Within r²SCAN+rVV10, Li3BiI6 (C2, #5) is found to have an energy separation between the two highest valence bands of 0.11 eV.
Within r2SCAN, Y2NiAg3 (Pmm2, #25) is found to have a real part ε1 of the complex permittivity for 633 nm light of -8.7 and a dielectric loss factor ε″ at 633 nm wavelength of 14.
Within r2SCAN, La12Fe6Ge (Im-3, #204) is found to have a d ln M/d ln V of 0.77 and a K of 35.8 GPa.
Within r²SCAN+U+rVV10, Cs3Tl3VBr8 (R-3m, #166) is found to have an electron effective mass mn* (density of states) of 0.57 mₑ, a conduction-band effective DOS at 300 K of 1.1e+19 cm^-3, a separation between the lowest conduction band and the next one of the same spin of 0.17 eV, a hole eff. mass of 21 mₑ, a hole density-of-states effective mass of 18 mₑ and a hole effective density of states (Nv) at 300 K of 1.9e+21 cm^-3.
ZrNbMn (I4mm) was studied in r2SCAN, where its magnetic polarization J equals 0.51 T and its Fermi-level spin polarization equals -17 %.
Within r2SCAN, CaLa3Pd8 (R3m, #160) is found to have a mean Bader effective charge QB of Ca of 1.33 e, a mean Bader effective charge QB of La of 1.41 e and a mean Bader effective charge QB of Pd of -0.69 e.
C14H8Cu2N14 (P21/c, #14) was studied in HSE06, where its calculated electronic band gap equals 3.49 eV.
AgNiS2 (R-3m, #166) was studied in r²SCAN + SOC, where its orbital magnetic moment of nickel with spins along c equals 0.037 μB, its orbital magnetic moment of sulfur with spins along c equals -0.002 μB, its μ_orb of Ni (spins ∥ a) equals 0.038 μB and its μ_orb of S (spins ∥ a) equals 0.000 μB.
Within r2SCAN, Ag3Zn6Al (P21/m, #11) is found to have a calculated electronic band gap of 0.00 eV.
Sr2MnSbO6 (I4/m, #87) was studied in r²SCAN+U, where its Curie transition temperature equals 53 K, its mean-field critical temperature equals 66 K, its Curie–Weiss θ equals 66 K, its total magnon bandwidth W_mag equals 11 meV, its spin wave stiffness D equals 45 meV Å² and its exchange stiffness coefficient equals 0.57 pJ/m.
Within r2SCAN, TiNb2Bi (Cmcm, #63) is found to have a magnetic moment of 0.00 μB per atom.
Within HSE06, SrYBS4 (P21/m, #11) is found to have a calculated minimum direct energy gap of 2.94 eV and a calculated SOC-corrected band gap of 2.63 eV.
Within r2SCAN, Mg14ZnCoO16 (P4/mmm, #123) is found to have an average spin moment ms per Co site including the moments it induces of 2.95 μB.
Within r2SCAN, LaCo2Si (P63/mmc, #194) is found to have a 3p orbital population per Si atom (occupied states) of 3.2 and an EF-referenced center of mass of the occupied Si 3p partial DOS of -3.58 eV.
Within r2SCAN, La2Ni15Rh2 (R-3m, #166) is found to have a smallest nickel–nickel separation d_min of 2.39 Å, a smallest rhodium–rhodium separation d_min of 2.52 Å and a nearest-neighbour bond length d(La–Rh) of 2.92 Å.
Within r²SCAN+rVV10, SbCl2F5 (P-1, #2) is found to have a modulus of rigidity (G) of 8.7 GPa, a Young's modulus E of 22.4 GPa, a Poisson's ratio of 0.28, a density of 3.07 g/cm^3, a K of 11.1 GPa and an AU of 15.